When the (11-20) facet of Mg4Ag3Sn (R-3m) (9.5 Å thin film) is calculated with HSE06, the computed band gap E_g is 0.00 eV.